Ti6CuTe2, (10-10) film, about 12 Å thick (on the ordered crystal's own axes), with Hf for the outermost Ti | r²SCAN | net moment 0.25 μB per atom
Au2Ti [I4/mmm], (101) slab, 15.8 Å thick | PBEsol | net moment 0.12 μB per atom
FeY2C2 [C2/m] | PBEsol | net moment 0.12 μB per atom
Cr2V [I4/mmm], (001) slab, 4.3 Å thick | PBEsol (remark: doubtful) | net moment 1.16 μB per atom
SnFe3, thin film exposing the (10-10) face, approx. thickness 9 Å, Pb instead of the outermost Sn | BLYP | net moment 1.71 μB per atom
CoMgCa2S4 [Pmm2] | r²SCAN | net moment 0.29 μB per atom
Sn2Ir2Ce [P4/nmm] | LDA | net moment 0.13 μB per atom
WCuO4 [P21/c], (001) slab, 10.5 Å thick | r²SCAN (remark: not the ground state; doubtful: two programs disagree under PBEsol) | net moment 0.17 μB per atom
VOF2 [Imm2], 2D slab, 1 monolayer | BEEF-vdW | net moment 0.25 μB per atom
Ni2Co4Mn [Cm] | r²SCAN | net moment 1.75 μB per atom
Cu6Pt2Mn [C2/m] | LDA+SOC (remark: not the ground state) | net moment 0.40 μB per atom
MnCuCs2I5Cl [Fmm2] | M06-SX | net moment 0.40 μB per atom
Ni4Rh [I4/m], (100) slab, 8.4 Å thick | HSE06 (remark: doubtful: the cells may be in different spin or electronic states, so their differences needn't come from the stated change) | net moment 0.96 μB per atom
V2HfO6 [C2/m] | PBEsol | net moment 0.22 μB per atom
Ga3CoLa3Ge2 [P-62m], (10-10) slab, 18.6 Å thick | r²SCAN | net moment 0.09 μB per atom
Fe2La2O3S2 [I4/mmm], (100) slab, 5.9 Å thick | HSE06 | net moment 0.81 μB per atom
MoFe2 [P63/mmc], (10-10) slab, 8.0 Å thick | r²SCAN | net moment 1.79 μB per atom
GdSi [Pnma], (010) surface, 7.7 Å film | PBEsol+U | net moment 3.73 μB per atom
CrCoO4 [Cmcm], (110) slab, 4.5 Å thick | r²SCAN | net moment 0.50 μB per atom
CsReF6 [R-3], (11-20) surface, 8.0 Å film | PBEsol | net moment 0.25 μB per atom
Al4Ir2Mn, thin film exposing the (0001) face, around 13 Å in thickness, indices relative to the ordered structure's axes, outermost Al exchanged for Sn | HSE03 | net moment 0.52 μB per atom
TiWHf2O8 [Imm2] | LDA | net moment 0.14 μB per atom
TaTiO4 [P21/c] | HSE12s | net moment 0.17 μB per atom
TbPt2In [P63/mmc], (10-10) surface, 3.9 Å film | PBEsol | net moment 1.48 μB per atom
Rb2CuCl2Br2 [Cmce] | LAK | net moment 0.14 μB per atom
Pt3Co2 [I4/mmm] | PBEsol | net moment 0.98 μB per atom
Ti6C5, thin film exposing the (110) face, approx. thickness 9 Å, Nb instead of the outermost Ti | HSE06 | net moment 0.09 μB per atom
Zn2Ni6Pt [C2/m], (100) slab, 11.3 Å thick | HSE06 | net moment 0.52 μB per atom
Pd3CoFe2 [P4/mmm], (110) slab, 5.6 Å thick | r²SCAN | net moment 1.60 μB per atom
TiMn2S4 [Cm], (010) slab, 8.0 Å thick | HSE12 | net moment 1.14 μB per atom
RuLiRbF6 [P312], (11-20) slab, 10.6 Å thick | PBEsol | net moment 0.33 μB per atom
PtNiVSi3 [I212121] | optPBE-vdW | net moment 0.10 μB per atom